Simulation summary

DFT (r2SCAN) run on cubic NaO3Ta in Pm-3m finished: high-frequency dielectric constant = 4.64
DFT (r2SCAN) run on cubic F6MgZr finished: high-frequency dielectric constant = 1.96, frequency of the lowest Γ-point optical mode = -19 cm-1, highest Γ-point phonon frequency including LO–TO splitting = 665 cm-1
DFT (r2SCAN) run on F4O12Te7 in P1 finished: high-frequency dielectric constant = 3.95
DFT (r2SCAN) run on KO13P4Ta in P2_12_12_1 finished: high-frequency dielectric constant = 2.73, frequency of the lowest Γ-point optical mode = 32 cm-1, highest Γ-point phonon frequency including LO–TO splitting = 1353 cm-1, mean infrared-active phonon frequency = 217 cm-1
DFT (r2SCAN) run on BiCl6Cs2K in R-3 finished: high-frequency dielectric constant = 2.80
DFT (r2SCAN) run on FO7Ta3 in Cmm2 finished: high-frequency dielectric constant = 5.01
DFT (r2SCAN) run on AgI in Cm finished: high-frequency dielectric constant = 5.43, frequency of the lowest Γ-point optical mode = 14 cm-1, highest Γ-point phonon frequency including LO–TO splitting = 150 cm-1, mean infrared-active phonon frequency = 28 cm-1; vs measured: AgI (phase not stated): electronic permittivity = 4.9 (optical dielectric constant)
DFT (r2SCAN) run on BaCsF2I in I4mm finished: high-frequency dielectric constant = 2.76, min. optical phonon freq. = 51 cm-1, highest phonon frequency = 300 cm-1
DFT (r2SCAN) run on BeCd3Te4 in P-43m finished: high-frequency dielectric constant = 7.44, frequency of the lowest Γ-point optical mode = 38 cm-1, highest Γ-point phonon frequency including LO–TO splitting = 395 cm-1, 1/ε_∞ − 1/ε_0 = 0.0388
DFT (r2SCAN) run on HgRb2S2 in I4/mmm finished: high-frequency dielectric constant = 3.11
DFT (r2SCAN) run on O6RbSbSr3 in R-3c finished: high-frequency dielectric constant = 3.47, frequency of the lowest Γ-point optical mode = 41 cm-1, highest Γ-point phonon frequency including LO–TO splitting = 587 cm-1
DFT (r2SCAN) run on Bi2Cs2O6Zr in R-3m finished: high-frequency dielectric constant = 3.92, min. optical phonon freq. = -53 cm-1, highest Γ-point phonon frequency including LO–TO splitting = 655 cm-1, maximum refractive index n over all polarization directions = 2.07, max. principal BEC of Zr = 6.56 e
DFT (r2SCAN) run on NaAs in P212121 finished: high-frequency dielectric constant = 8.40, frequency of the lowest Γ-point optical mode = 32 cm-1, highest Γ-point phonon frequency including LO–TO splitting = 230 cm-1
DFT (r2SCAN) run on BrLi4N in R-3m finished: high-frequency dielectric constant = 3.95, min. optical phonon freq. = 114 cm-1, highest Γ-point phonon frequency including LO–TO splitting = 700 cm-1, 1/ε_∞ − 1/ε_0 = 0.148
DFT (r2SCAN) run on perovskite MgGeO3 in Pnma finished: high-frequency dielectric constant = 3.71, frequency of the lowest Γ-point optical mode = -33 cm-1, highest Γ-point phonon frequency including LO–TO splitting = 811 cm-1
DFT (r2SCAN) run on F6LuNa3 in R3 finished: high-frequency dielectric constant = 1.92, frequency of the lowest Γ-point optical mode = 133 cm-1, highest Γ-point phonon frequency including LO–TO splitting = 476 cm-1
DFT (r2SCAN) run on AgS2Sc in R-3m finished: high-frequency dielectric constant = 7.93, min. optical phonon freq. = 41 cm-1, highest Γ-point phonon frequency including LO–TO splitting = 361 cm-1, ν(Ag) for oscillation in unison with its own images = 52 cm-1
DFT (r2SCAN) run on O2RbSc in R-3m finished: high-frequency dielectric constant = 3.75, min. optical phonon freq. = 93 cm-1, highest Γ-point phonon frequency including LO–TO splitting = 601 cm-1, maximum refractive index n over all polarization directions = 1.98, max. principal BEC of Sc = 4.22 e
DFT (r2SCAN) run on NaAgAs2Te4 in R-3m finished: high-frequency dielectric constant = 25.58
DFT (r2SCAN) run on Sc2Mo3O12 in Pbcn finished: high-frequency dielectric constant = 3.18, min. optical phonon freq. = 27 cm-1, highest Γ-point phonon frequency including LO–TO splitting = 1007 cm-1, max. principal BEC of Sc = 5.83 e, maximum refractive index n over all polarization directions = 1.80
DFT (r2SCAN) run on FK2NbO3 in I4mm finished: high-frequency dielectric constant = 3.47
DFT (r2SCAN) run on BrCl2Li2Na in Cmc2_1 finished: high-frequency dielectric constant = 2.39, frequency of the lowest Γ-point optical mode = 59 cm-1, highest Γ-point phonon frequency including LO–TO splitting = 419 cm-1, mean infrared-active phonon frequency = 154 cm-1
DFT (r2SCAN) run on TlTaWO6 in Imma finished: high-frequency dielectric constant = 5.28, frequency of the lowest Γ-point optical mode = -155 cm-1, highest Γ-point phonon frequency including LO–TO splitting = 967 cm-1
DFT (r2SCAN) run on O4SmTa in P2_1/c finished: high-frequency dielectric constant = 4.64, frequency of the lowest Γ-point optical mode = 55 cm-1, highest Γ-point phonon frequency including LO–TO splitting = 864 cm-1, mean infrared-active phonon frequency = 149 cm-1
DFT (r2SCAN) run on LiNdO6Ti2 in R3 finished: high-frequency dielectric constant = 5.44, frequency of the lowest Γ-point optical mode = 102 cm-1, highest Γ-point phonon frequency including LO–TO splitting = 831 cm-1, mean infrared-active phonon frequency = 154 cm-1
DFT (r2SCAN) run on HfN4Zr2 in R-3m finished: high-frequency dielectric constant = 9.33
DFT (r2SCAN) run on Ag2Cs3LiTe3 in Cmcm finished: high-frequency dielectric constant = 5.08
DFT (r2SCAN) run on TiSnO4 in Cmm2 finished: high-frequency dielectric constant = 5.06, frequency of the lowest Γ-point optical mode = 133 cm-1, highest Γ-point phonon frequency including LO–TO splitting = 804 cm-1
DFT (r2SCAN) run on RbBe2F5 in P31m finished: high-frequency dielectric constant = 1.88, frequency of the lowest Γ-point optical mode = 79 cm-1, highest Γ-point phonon frequency including LO–TO splitting = 1109 cm-1, mean infrared-active phonon frequency = 101 cm-1
DFT (r2SCAN) run on BaPdS2 in Cmcm finished: high-frequency dielectric constant = 7.04
DFT (r2SCAN) run on Ba3Ga2N4 in Pnna finished: high-frequency dielectric constant = 6.36, frequency of the lowest Γ-point optical mode = 27 cm-1, highest Γ-point phonon frequency including LO–TO splitting = 611 cm-1
DFT (r2SCAN) run on OSeSrZn in P6_3mc finished: high-frequency dielectric constant = 4.79, frequency of the lowest Γ-point optical mode = 54 cm-1, highest Γ-point phonon frequency including LO–TO splitting = 604 cm-1, mean infrared-active phonon frequency = 166 cm-1